DFT results

formula; system; method; remark; energy of the heaped or upright form less the flat-lying form [eV]
a 3-atom Re cluster on hydroxylated α-Al2O3(0001), with 15.3 bridging OH per nm²; unreacted with the surface; rev-vdW-DF2; "the same calculation in r2SCAN+rVV10 missed its lab check; may include a change of the surface itself; the flat form isn't level"; -1.04
a 5-atom Nb cluster on bare θ-TaN(0001), ending in Ta; unreacted with the surface; DFT-PBEsol; the same calculation in r2SCAN+rVV10 missed its lab check; 1.33
5-atom niobium cluster supported on bare β-Mo₂N(001); prior to any reaction with the substrate; RPBE; the same calculation in r2SCAN+rVV10 missed its lab check; -0.33
Fe_5 cluster on TiN(111) with NH at 100% of the next-layer N sites; prior to any reaction with the substrate; r²SCAN+rVV10; "this method missed its lab check; rests on an intact structure that is metastable against reacting with the surface; its magnetic state differs between methods; an idealized termination; the flat form isn't level"; -2.35
a 6-atom Ti cluster on monolayer MoTe2; unreacted with the surface; DFT-PBEsol; "the same calculation in r2SCAN+rVV10 missed its lab check; the flat form isn't level"; -1.42
a 6-atom Mg cluster on hydroxylated monoclinic HfO2(-111), with 2.3 terminal OH and 2.3 bridging OH per nm²; unreacted with the surface; r²SCAN+rVV10; "this method missed its lab check; the program warned about an electronic state; the flat form isn't level"; -0.25
a 5-atom Mg cluster on α-cristobalite SiO2(101) with 4.9 single silanols per nm²; unreacted with the surface; DFT-PBEsol; "the same calculation in r2SCAN+rVV10 missed its lab check; may include a change of the surface itself"; -0.82
Sn6 cluster adsorbed on clean TaC(100); prior to any reaction with the substrate; RPBE; "the same calculation in r2SCAN+rVV10 missed its lab check; a larger cell may hold a lower, longer shape"; 0.50
4-atom In cluster on bare CoSi₂(111), ending in a Si-Co-Si trilayer; prior to any reaction with the substrate; RPBE; the same calculation in r2SCAN+rVV10 missed its lab check; 0.67
In6 cluster adsorbed on clean InP(110); prior to any reaction with the substrate; HSE06+D3(BJ)//r²SCAN+rVV10; "the same calculation in r2SCAN+rVV10 missed its lab check; the flat form isn't level"; 0.55
a 6-atom Bi cluster on Ag(111); unreacted with the surface; RPBE; "the same calculation in r2SCAN+rVV10 missed its lab check; a larger cell may hold a lower, longer shape"; 1.16
Sb2 cluster adsorbed on clean GaAs(110); prior to any reaction with the substrate; HSE06+D3(BJ)//r²SCAN+rVV10; the same calculation in r2SCAN+rVV10 missed its lab check; 1.25
a 4-atom Cu cluster on bare IrO2(110); unreacted with the surface; DFT-PBEsol; "the same calculation in r2SCAN+rVV10 missed its lab check; may include a change of the surface itself; the thin slab distorts"; 1.11
Mn_6/ZnO(101̄0) (wurtzite, bare surface); prior to any reaction with the substrate; rev-vdW-DF2; "the same calculation in r2SCAN+rVV10 missed its lab check; a larger cell may hold a lower, longer shape; the flat form isn't level"; -0.01
a 6-atom Bi cluster on bare RuO2(110); unreacted with the surface; DFT-PBEsol; "the same calculation in r2SCAN+rVV10 missed its lab check; a larger cell may hold a lower, longer shape; the slab's magnetism may be an artefact"; 0.70
a 4-atom Al cluster on monolayer MoSe2; unreacted with the surface; DFT-PBEsol; the same calculation in r2SCAN+rVV10 missed its lab check; 0.59
Ag_n (n = 3) on O-precovered W(110) (½ ML O in threefold hollows, 2×1 periodicity); prior to any reaction with the substrate; r²SCAN+rVV10; this method missed its lab check; 0.72
Re6 cluster adsorbed on clean MgO(100); prior to any reaction with the substrate; DFT-PBEsol; the same calculation in r2SCAN+rVV10 missed its lab check; -3.40
4-atom zinc cluster on the (111) surface of iridium; prior to any reaction with the substrate; RPBE; "the same calculation in r2SCAN+rVV10 missed its lab check; a larger cell may hold a lower, longer shape"; 0.74
2-atom rhenium cluster on the (111) surface of platinum; prior to any reaction with the substrate; RPBE; the same calculation in r2SCAN+rVV10 missed its lab check; 1.91
5-atom bismuth cluster on the (111) surface of aluminum; prior to any reaction with the substrate; DFT-PBEsol; the same calculation in r2SCAN+rVV10 missed its lab check; 0.53
Zn_4 cluster on a 1T-HfS₂ monolayer; prior to any reaction with the substrate; rev-vdW-DF2; the same calculation in r2SCAN+rVV10 missed its lab check; 0.33
Nb5 cluster adsorbed on clean GaN(101̄0); prior to any reaction with the substrate; r²SCAN+rVV10; "this method missed its lab check; a larger cell may hold a lower, longer shape; the program warned about an electronic state"; 0.92
adsorbed Zn 3-mer on O-modified Ru(0001) (2×2 adlayer, θ = 1/4, hcp threefold sites); prior to any reaction with the substrate; RPBE; the same calculation in r2SCAN+rVV10 missed its lab check; 0.96
Nb_4 on a bare (110)-oriented rutile TiO₂ substrate; prior to any reaction with the substrate; HSE06+D3(BJ)//r²SCAN+rVV10; "the same calculation in r2SCAN+rVV10 missed its lab check; rests on an intact structure that is metastable against reacting with the surface; the program warned about an electronic state; depends on the slab's thickness"; 2.26
2-atom tantalum cluster supported on β-Si₃N₄(101̄0) bearing 4.5 NH₂ and 4.5 NH per square nanometre; prior to any reaction with the substrate; rev-vdW-DF2; "the same calculation in r2SCAN+rVV10 missed its lab check; may include a change of the surface itself; rests on an intact structure that is metastable against reacting with the surface; the flat form isn't level"; -0.30
Zn4 cluster adsorbed on clean ZrN(100); prior to any reaction with the substrate; r²SCAN+rVV10; "this method missed its lab check; the program warned about an electronic state"; 0.52
Zn4 cluster adsorbed on clean RuAl(110); prior to any reaction with the substrate; r²SCAN+rVV10; "this method missed its lab check; a larger cell may hold a lower, longer shape; the slab's magnetism may be an artefact"; 1.13
Zn_4 on bare Ge(100)-p(2×2) featuring buckled surface dimers, no passivation; prior to any reaction with the substrate; rev-vdW-DF2; "the same calculation in r2SCAN+rVV10 missed its lab check; may include a change of the surface itself"; 0.58
2-atom antimony cluster on the (111) surface of rhodium; prior to any reaction with the substrate; DFT-PBEsol; the same calculation in r2SCAN+rVV10 missed its lab check; 3.85
5-atom magnesium cluster on the (110) surface of tantalum; prior to any reaction with the substrate; DFT-PBEsol; the same calculation in r2SCAN+rVV10 missed its lab check; 0.97
a 6-atom Mg cluster on Mo(110); unreacted with the surface; RPBE; "the same calculation in r2SCAN+rVV10 missed its lab check; a larger cell may hold a lower, longer shape"; 1.20